First-principles data

At the PET-OMAD-S+D3(BJ) (machine-learned potential) level, a neutral gallium vacancy in ordered Ga0.25In0.75Sb [Amm2] (32-atom supercell, elemental reference states) shows a defect formation energy of 1.88 eV.